Computed values

mTASK predicts that AuNi5Se8 (space group I-4m2) has an electronic DOS in a window of about ±0.4 eV centered on the Fermi energy of 0.555 states/eV per atom.
GGA-PBEsol predicts that Pt4Cu2InGa (space group I4/mmm) has an electronic DOS in a window of about ±0.4 eV centered on the Fermi energy of 0.247 states/eV per atom, an excess enthalpy over a mechanical mixture of P4/mmm Pt2CuGa and P4/mmm Pt2CuIn of 21.27 meV/atom, a G_Hill of 75.73 GPa, an E_Hill of 202.5 GPa, a Poisson's ratio (Hill) of 0.337 and a longitudinal acoustic velocity (polycrystalline average) of 4.446 km s⁻¹.
GGA-PBEsol predicts that CaNbIr2Zn (space group F222) has an electronic DOS in a window of about ±0.4 eV centered on the Fermi energy of 0.538 states/eV per atom.
GGA-PBEsol predicts that Zn substituting for Ga in Ru2GaB (space group P2_1/m) (1 out of 8) has an electronic DOS in a window of about ±0.4 eV centered on the Fermi energy of 0.421 states/eV per atom.
GGA-PBEsol predicts that ScTi2Ru3 (space group P4/mmm) has an electronic DOS in a window of about ±0.4 eV centered on the Fermi energy of 0.402 states/eV per atom.
HISS predicts that HfNbN2 (space group Pbcm) has an electronic DOS in a window of about ±0.4 eV centered on the Fermi energy of 0.220 states/eV per atom.
GGA-PBEsol predicts that S substituting for N (site 2 of 5) in Ga2Al4N5As (space group Cm) (1 out of 10) has an electronic DOS in a window of about ±0.4 eV centered on the Fermi energy of 0.121 states/eV per atom.
r2SCAN+rVV10+SOC predicts that Ni6In2SnSb (space group P2) has an electronic DOS in a window of about ±0.4 eV centered on the Fermi energy of 0.591 states/eV per atom.
r2SCAN+rVV10 gives Sn substituting for Ti (site 1 of 4) in Ti8CN4 (space group P-4m2) (1 in 16) an electronic DOS in a window of about ±0.4 eV centered on the Fermi energy of 0.530 states/eV per atom.
DFT-LDA gives Zr4FeCo (space group I422) an electronic DOS in a window of about ±0.4 eV centered on the Fermi energy of 1.085 states/eV per atom.
r²SCAN gives substitutional Pd in alpha-Ti (1 out of 36) an electronic DOS in a window of about ±0.4 eV centered on the Fermi energy of 1.159 states/eV per atom.
DFT-LDA predicts that ScCuIn (space group P6_3/mmc) has an electronic DOS in a window of about ±0.4 eV centered on the Fermi energy of 0.715 states/eV per atom.